Calculated properties

When Co(0001)/wolframite-structured ZnWO$_{4}$(010) is calculated with r2SCAN+rVV10 with HSE06 band edges, the electron barrier is 0.63 eV.
When C2/m Nb6C5(11-1) on Fm-3m SrS(100) is calculated with r2SCAN+rVV10 with HSE06 band edges (remark: this method failed a lab check: a barrier's change between two metals on one substrate), the electron barrier is 0.15 eV and the hole barrier is 3.27 eV.
We ran r2SCAN+rVV10 with HSE06 band edges on tetragonal CdGeAs$_{2}$(100) covered by orthorhombic CoGe$_{2}$(110) (remark: this method failed a lab check: a barrier's change between two metals on one substrate) and found that its electron barrier is 0.12 eV and its hole barrier is 0.33 eV.
When TiNi$_{2}$Ga/InGaP$_{2}$(110) is calculated with r2SCAN with HSE06 band edges (remark: this method failed its lab check), the electron barrier is 0.51 eV and the hole barrier is 1.22 eV.
When orthorhombic Ca$_{2}$Ge(100) covered by orthorhombic Nb$_{2}$B$_{3}$(010) is calculated with r2SCAN+rVV10 with HSE06 band edges (remark: this method failed a lab check: a barrier's change between two metals on one substrate), the electron barrier is 0.10 eV and the hole barrier is 0.60 eV.
We ran r2SCAN with HSE06 band edges on LaSi on Si(001), with segregated Al (remark: this method failed its lab check) and found that its electron barrier is 0.20 eV and its hole barrier is 0.92 eV.
When In/CdTe(001) is calculated with r2SCAN with HSE06 band edges (remark: this method failed a lab check: a barrier's change between two contacts on one III–V crystal; this method failed a lab check: a barrier's change between two nitrides or other such compounds on Si or Ge), the electron barrier is 0.23 eV and the hole barrier is 1.02 eV. As measured, In on CdTe has a Schottky barrier for electrons of 0.69 eV (300 K, n-type; average where reported values spread).
We ran r2SCAN+rVV10 with HSE06 band edges on rhombohedral Th$_{3}$N$_{4}$(0001) covered by hexagonal Mo$_{2}$GaC(0001) (remark: this method failed a lab check: a barrier's change between two metals on one substrate) and found that its electron barrier is 0.47 eV and its hole barrier is 1.76 eV.